Crystal; Symmetry; Case; Functional; Remark; Result
ordered In0.75Ga0.25Te0.25Se0.75; Cm; -; PBE+D3(BJ); -; hole mass (harmonic mean over directions) 0.114 m_e
ordered Cd0.5Mg0.25Hg0.25S0.5Te0.5; Cm; -; r2SCAN; -; "hole mass (harmonic mean over directions) 0.274 m_e; energy of mixing from CdHgSTe and CdMgSTe in the P3m1 structure -11.92 meV/atom"
Ca8P2SbAsI4; P-1; -; PBE+D3(BJ); -; "hole mass (harmonic mean over directions) 0.580 m_e; energy of mixing from Ca4PAsI2 and Ca4PSbI2 in the C2/m structure 3.590 meV/atom"
Ge2NBr; Pmn21; -; LDA; -; hole mass (harmonic mean over directions) 0.448 m_e
ZnAlGaSe4; I-4; -; PBEsol; -; "hole mass (harmonic mean over directions) 0.334 m_e; shear modulus (Hill average) 25.80 GPa; Young's modulus (Hill average) 64.34 GPa; elastic constant C11 61.68 GPa; elastic constant C12 29.33 GPa; elastic constant C13 33.21 GPa"
La8O8TeSSe2; C2/m; -; LAK; -; hole mass (harmonic mean over directions) 0.859 m_e
Ga2AlPAs2; Cm; -; r2SCAN; -; hole mass (harmonic mean over directions) 0.209 m_e
CaBiS2F; P4/nmm; two-dimensional (2D) nanosheet, 2-layer; PBE+D3; -; hole mass (harmonic mean over directions) 0.082 m_e
2H-SnS2; P-3m1; sheet, 3 layers; optB86b-vdW; -; hole mass (harmonic mean over directions) 1.884 m_e
ordered In0.2Ga0.4Al0.4P0.4As0.6; Pm; -; PBEsol; -; "hole mass (harmonic mean over directions) 0.179 m_e; energy of mixing from Ga3Al2P2As3 and In3Al2P2As3 in the Cm structure 2.479 meV/atom"
Ge5SiP6; Cm; -; PBE+D3; doubtful: the gap is so narrow that the bands may be inverted; hole mass (harmonic mean over directions) 0.257 m_e
MgHgZnTe3; P3m1; -; PBEsol; -; "hole mass (harmonic mean over directions) 0.110 m_e; shear modulus (Hill average) 14.93 GPa; Young's modulus (Hill average) 40.03 GPa; elastic constant C11 65.76 GPa; elastic constant C12 31.80 GPa"
SnGeSeTe; Pm; sheet, 1 layer; PBE; -; hole mass (harmonic mean over directions) 0.138 m_e
In2TeSe; Cm; sheet, 1 layer; r2SCAN+D3(BJ); -; hole mass (harmonic mean over directions) 3.486 m_e
InGaScAlO6; Cm; -; PBE; doubtful; hole mass (harmonic mean over directions) 2.801 m_e
ordered Cd0.75Zn0.25S; Cm; -; r2SCAN; -; hole mass (harmonic mean over directions) 0.428 m_e